rev-vdW-DF2 gives the overall ALD reaction Mo(CH2CHCH2)4(g) + 12 H2O2(g) → Mo(s) + 12 CO2(g) + 22 H2(g) (remark: this method missed its lab check, putting depositions too far uphill) a ZPE-uncorrected reaction energy (electronic energies only) of -30.92 eV, a free energy of reaction, ΔGr, at 200 °C and a partial pressure of 1 bar for each gas of -47.07 eV, a free energy of reaction, ΔGr, at 300 °C and a partial pressure of 1 bar for each gas of -49.57 eV and a free energy of reaction, ΔGr, at 400 °C and a partial pressure of 1 bar for each gas of -52.10 eV. r²SCAN+rVV10//rev-vdW-DF2 predicts that the reaction Ti(N(CH3)2)4(g) + 3/2 [AlI3]2(g) + 5/2 H2(g) → Al3Ti(s) + 4 CH3NCH2(g) + 9 HI(g) (remark: this method missed its lab check, putting depositions too far uphill) has a ZPE-uncorrected reaction energy (electronic energies only) of 15.73 eV, a free energy of reaction, ΔGr, at 200 °C and a partial pressure of 1 bar for each gas of 9.26 eV, a free energy of reaction, ΔGr, at 300 °C and a partial pressure of 1 bar for each gas of 8.12 eV and a free energy of reaction, ΔGr, at 400 °C and a partial pressure of 1 bar for each gas of 6.98 eV. rev-vdW-DF2 gives the reaction Mo(N(CH3)2)4(g) + 2 SiH4(g) → MoSi2(s) + 4 CH3NCH2(g) + 6 H2(g) (remark: this method missed its lab check, putting depositions too far uphill) a ZPE-uncorrected reaction energy (electronic energies only) of 1.41 eV, a free energy of reaction, ΔGr, at 200 °C and a partial pressure of 1 bar for each gas of -3.76 eV, a free energy of reaction, ΔGr, at 300 °C and a partial pressure of 1 bar for each gas of -4.67 eV and a free energy of reaction, ΔGr, at 400 °C and a partial pressure of 1 bar for each gas of -5.60 eV. optB88-vdW//rev-vdW-DF2 gives the reaction Ni(EtCp)2(g) + Al(C2H5)3(g) → NiAl(s) + 2 cyclo[C(CHCH3)CHCHCHCH](g) + 3 C2H4(g) + 5/2 H2(g) (remark: this method missed its lab check, putting depositions too far uphill) a ZPE-uncorrected reaction energy (electronic energies only) of 2.81 eV, a free energy of reaction, ΔGr, at 200 °C and a partial pressure of 1 bar for each gas of -1.42 eV, a free energy of reaction, ΔGr, at 300 °C and a partial pressure of 1 bar for each gas of -2.15 eV and a free energy of reaction, ΔGr, at 400 °C and a partial pressure of 1 bar for each gas of -2.88 eV. rev-vdW-DF2 gives the reaction Ru(EtCp)2(g) + Al(C2H5)3(g) → RuAl(s) + 2 cyclo[C(CHCH3)CHCHCHCH](g) + 3/2 C2H4(g) + 3/2 C2H6(g) + H2(g) (remark: this method missed its lab check, putting depositions too far uphill) a ZPE-uncorrected reaction energy (electronic energies only) of 1.37 eV, a free energy of reaction, ΔGr, at 200 °C and a partial pressure of 1 bar for each gas of -1.76 eV, a free energy of reaction, ΔGr, at 300 °C and a partial pressure of 1 bar for each gas of -2.34 eV and a free energy of reaction, ΔGr, at 400 °C and a partial pressure of 1 bar for each gas of -2.91 eV. rev-vdW-DF2 predicts that the reaction 2 Ni(PF3)4(g) + SiCl4(g) + 2 H2(g) → Ni2Si(s) + 8 PF3(g) + 4 HCl(g) (remark: this method missed its lab check, putting depositions too far uphill) has a ZPE-uncorrected reaction energy (electronic energies only) of 5.15 eV, a free energy of reaction, ΔGr, at 200 °C and a partial pressure of 1 bar for each gas of -0.68 eV, a free energy of reaction, ΔGr, at 300 °C and a partial pressure of 1 bar for each gas of -1.78 eV and a free energy of reaction, ΔGr, at 400 °C and a partial pressure of 1 bar for each gas of -2.86 eV. RPBE//rev-vdW-DF2 predicts that the reaction TaCp(CO)4(g) + 3/2 [Al(N(CH3)2)3]2(g) → Al3Ta(s) + CpH(g) + 9 CH3NCH2(g) + 4 CO(g) + 4 H2(g) (remark: this method missed its lab check, putting depositions too far uphill) has a ZPE-uncorrected reaction energy (electronic energies only) of 13.90 eV, a free energy of reaction, ΔGr, at 200 °C and a partial pressure of 1 bar for each gas of 0.63 eV, a free energy of reaction, ΔGr, at 300 °C and a partial pressure of 1 bar for each gas of -1.75 eV and a free energy of reaction, ΔGr, at 400 °C and a partial pressure of 1 bar for each gas of -4.12 eV. r²SCAN+rVV10//rev-vdW-DF2 predicts that the reaction 2 [Al(N(CH3)2)3]2(g) + TiCl4(g) → TiAl2(s) + 2 Al(N(CH3)2)Cl2(g) + 10 CH3NCH2(g) + 5 H2(g) (remark: this method missed its lab check, putting depositions too far uphill) has a ZPE-uncorrected reaction energy (electronic energies only) of 19.09 eV, a free energy of reaction, ΔGr, at 200 °C and a partial pressure of 1 bar for each gas of 6.59 eV, a free energy of reaction, ΔGr, at 300 °C and a partial pressure of 1 bar for each gas of 4.38 eV and a free energy of reaction, ΔGr, at 400 °C and a partial pressure of 1 bar for each gas of 2.16 eV. optB88-vdW//rev-vdW-DF2 gives the reaction Pt(CH2CHCH2)2(g) + H2(g) → Pt(s) + 2 CH3CHCH2(g) (remark: this method missed its lab check, putting depositions too far uphill) a ZPE-uncorrected reaction energy (electronic energies only) of -1.96 eV, a free energy of reaction, ΔGr, at 200 °C and a partial pressure of 1 bar for each gas of -2.09 eV, a free energy of reaction, ΔGr, at 300 °C and a partial pressure of 1 bar for each gas of -2.16 eV and a free energy of reaction, ΔGr, at 400 °C and a partial pressure of 1 bar for each gas of -2.21 eV. rev-vdW-DF2 gives the reaction Cu(hfac)(vtms)(g) + 3 Al(C2H5)3(g) → CuAl2(s) + Al(C2H5)2(hfac)(g) + vtms(g) + 7 C2H4(g) + 7/2 H2(g) (hfac: hexafluoroacetylacetonate, vtms: vinyltrimethylsilane, SiC5H12) (remark: this method missed its lab check, putting depositions too far uphill) a ZPE-uncorrected reaction energy (electronic energies only) of 3.70 eV, a free energy of reaction, ΔGr, at 200 °C and a partial pressure of 1 bar for each gas of -2.48 eV, a free energy of reaction, ΔGr, at 300 °C and a partial pressure of 1 bar for each gas of -3.57 eV and a free energy of reaction, ΔGr, at 400 °C and a partial pressure of 1 bar for each gas of -4.64 eV. optB88-vdW//rev-vdW-DF2 gives the reaction 4 RuSi(s) + Ru(Me-amd)2(CO)2(g) → Si3N4(s) + SiO2(s) + 5 Ru(s) + 11/2 C(s) + 9/2 CH4(g) (Me-amd: N,N'-dimethylacetamidinate) (remark: this method missed its lab check, putting depositions too far uphill) a ZPE-uncorrected reaction energy (electronic energies only) of -13.08 eV, a free energy of reaction, ΔGr, at 200 °C and a partial pressure of 1 bar for each gas of -14.37 eV, a free energy of reaction, ΔGr, at 300 °C and a partial pressure of 1 bar for each gas of -14.57 eV and a free energy of reaction, ΔGr, at 400 °C and a partial pressure of 1 bar for each gas of -14.76 eV. optB88-vdW//rev-vdW-DF2 predicts that the reaction Ni(CH2CHCH2)Cp(g) + SiH3CH3(g) → NiSi(s) + CpH(g) + CH3CHCH2(g) + 1/2 H2(g) + CH3(g) (remark: this method missed its lab check, putting depositions too far uphill) has a ZPE-uncorrected reaction energy (electronic energies only) of 0.11 eV, a free energy of reaction, ΔGr, at 200 °C and a partial pressure of 1 bar for each gas of -0.93 eV, a free energy of reaction, ΔGr, at 300 °C and a partial pressure of 1 bar for each gas of -1.14 eV and a free energy of reaction, ΔGr, at 400 °C and a partial pressure of 1 bar for each gas of -1.35 eV. RPBE//rev-vdW-DF2 predicts that the reaction 3 Rh(C2H4)2Cp(g) + 8 SiH3Cl(g) → Rh3Si4(s) + 3 CpH(g) + 4 SiCl2(g) + 6 C2H4(g) + 21/2 H2(g) (remark: this method missed its lab check, putting depositions too far uphill) has a ZPE-uncorrected reaction energy (electronic energies only) of 0.29 eV, a free energy of reaction, ΔGr, at 200 °C and a partial pressure of 1 bar for each gas of -8.24 eV, a free energy of reaction, ΔGr, at 300 °C and a partial pressure of 1 bar for each gas of -9.87 eV and a free energy of reaction, ΔGr, at 400 °C and a partial pressure of 1 bar for each gas of -11.50 eV. r²SCAN+rVV10//rev-vdW-DF2 gives TiCl4(g) + 4/3 Si3H8(g) → TiSi2(s) + 2 SiCl2(g) + 16/3 H2(g) (remark: this method missed its lab check, putting depositions too far uphill) a ZPE-uncorrected reaction energy (electronic energies only) of 2.93 eV, a free energy of reaction, ΔGr, at 200 °C and a partial pressure of 1 bar for each gas of -0.01 eV, a free energy of reaction, ΔGr, at 300 °C and a partial pressure of 1 bar for each gas of -0.55 eV and a free energy of reaction, ΔGr, at 400 °C and a partial pressure of 1 bar for each gas of -1.10 eV. optB88-vdW//rev-vdW-DF2 predicts that the reaction Al(CH3CH(CH2)CH3)3(g) + RhH(PF3)4(g) → RhAl(s) + 3 CH3C(CH2)CH3(g) + 4 PF3(g) + 2 H2(g) (remark: this method missed its lab check, putting depositions too far uphill) has a ZPE-uncorrected reaction energy (electronic energies only) of 1.92 eV, a free energy of reaction, ΔGr, at 200 °C and a partial pressure of 1 bar for each gas of -3.74 eV, a free energy of reaction, ΔGr, at 300 °C and a partial pressure of 1 bar for each gas of -4.77 eV and a free energy of reaction, ΔGr, at 400 °C and a partial pressure of 1 bar for each gas of -5.80 eV. RPBE//rev-vdW-DF2 predicts that the reaction Ru(acac)2(CO)2(g) → Ru(s) + 5/2 C2H4(g) + 6 CO(g) + CH4(g) (acac: acetylacetonate) (remark: this method missed its lab check, putting depositions too far uphill) has a ZPE-uncorrected reaction energy (electronic energies only) of 5.91 eV, a free energy of reaction, ΔGr, at 200 °C and a partial pressure of 1 bar for each gas of -1.09 eV, a free energy of reaction, ΔGr, at 300 °C and a partial pressure of 1 bar for each gas of -2.40 eV and a free energy of reaction, ΔGr, at 400 °C and a partial pressure of 1 bar for each gas of -3.70 eV.